DFT results

Within PBE, a (11-20)-oriented In2NP surface (space group P3m1) (5.8 Å thick film) is found to have a mean distance to the nearest neighbour of 2.232 Å, a distance between the film's outermost nuclei of 4.713 Å and a shortest distance between two atoms of 2.085 Å.
Within LAK, a substitutional chlorine impurity at the nitrogen site in WC-type NbN (sublattice concentration 1/18) is found to have a density of states within about 0.4 eV of the Fermi level of 0.120 states/eV per atom.
Within PBE+D3(BJ), an isolated sheet of Sn3ZnO4 (space group Amm2) (1-layer) is found to have a formation energy of -1.17 eV per atom.
NiBrI (space group R3m) was studied in PBE+D3(BJ), where its largest spin moment on one atom equals 1.257 μB.
Within HSE06@PBE, YCl3 (space group C2/m) is found to have a calculated smallest direct gap of 6.157 eV.
Within PBE, GeSi7 (space group Cmm2) is found to have a formation energy of 0.11 eV per atom.
Within LDA, a (11-20)-oriented NaCrS2 surface (space group P-3m1) (3.5 Å thick film) (remark: doubtful: it includes the strain energy of another functional's geometry) is found to have a surface energy of 0.77 J/m².
Within PBEsol, a substitutional phosphorus impurity at the nitrogen site (next to 3 Ta and 3 W) in TaW2CN2 (space group Cm) (16.7% P substitution) is found to have a density of states within about 0.4 eV of the Fermi level of 0.282 states/eV per atom.
Within PBEsol, a (110)-oriented B2 PdAl surface (10.8 Å thick film) is found to have a density of states within about 0.2 eV of the Fermi level of 0.338 states/eV per atom.
a (100)-oriented LiSc2Ga2 surface (space group P4/mbm) (10.3 Å thick film) was studied in rev-vdW-DF2, where its work function equals 3.63 eV.
A neutral Li interstitial in Pb2SSe (space group R-3m) (28-atom cell, from the pure elements) was studied in PBEsol, where its formation energy equals -0.34 eV.
Within PBE+D3, a substitutional gallium impurity at the silicon site in orthorhombic tridymite (SiO2) (space group C2221) (sublattice concentration 1/12) (remark: doubtful: it includes the strain energy of another functional's geometry) is found to have a substitution energy of 5.72 eV.
Cd3Hg2SeTe4 (space group I-4m2) was studied in PBE, where its lattice constant a equals 4.648 Å, its lattice constant c equals 32.54 Å, its density equals 6.271 g/cm³, its mean distance to the nearest neighbour equals 2.823 Å and its shortest distance between two atoms equals 2.733 Å.
Within PET-OMAD-S (machine-learned potential), Sc3InN4 (space group P2/c) is found to have a volume of 11.5 Å³ per atom.
Si4Ge2CSn (space group Cm) was studied in GFN1-xTB (tight binding), where its calculated band gap equals 0.00 eV.
a (110)-oriented L10 MnGa surface (15.3 Å thick film) was studied in PBEsol, where its density of states within about 0.2 eV of the Fermi level equals 0.580 states/eV per atom, its spin polarisation near the Fermi level equals -27.20 % and its largest spin moment on one atom equals 3.448 μB.
Within LDA, the (0001) surface of hcp Co (space group P63/mmc) (15.8 Å film) is found to have a density of states within about 0.2 eV of the Fermi level of 0.925 states/eV per atom, a spin polarisation near the Fermi level of -59.22 % and a largest spin moment on one atom of 1.639 μB.
A substitutional aluminum impurity at the silicon site in orthorhombic MgSiN2 (space group Pna21) (12.5% Al substitution) was studied in PBEsol, where its lattice constant a equals 5.338 Å, its lattice constant b equals 6.475 Å, its lattice constant c equals 5.005 Å, its mean distance from the doped site to its 4 nearest neighbours equals 1.864 Å and its change in volume per atom equals 1.476 %.
Within vdW-DF-cx, WMoSSe3 (space group Pmn21) is found to have a calculated widest gap near the Fermi level of 0.834 eV and a calculated gap between filled and empty levels of 0.834 eV.
An isolated sheet of GeSb2S2Te2 (space group R3m) (1-layer) was studied in HSE03, where its calculated band gap equals 1.08 eV.
A neutral nitrogen vacancy defect in w-AlN (36-atom supercell at -0.5% (0001) epitaxial strain) was studied in WC, where its net spin moment of the cell equals 0.998 μB and its largest spin moment on one atom equals 0.092 μB.
Within r2SCAN+rVV10, an isolated sheet of In2SeS (space group R3m) (1-layer) (remark: doubtful: it includes the strain energy of another functional's geometry) is found to have a formation energy of -0.64 eV per atom.
Neutral tungsten on the sulfur site in a sheet of WS2 (supercell size: 36 atoms) was studied in LDA (remark: doubtful), where its electron affinity equals 4.76 eV.
Within RPBE, a (311)-oriented fcc La surface (space group Fm-3m) (10.8 Å thick film) is found to have a density of states within about 0.2 eV of the Fermi level of 1.569 states/eV per atom.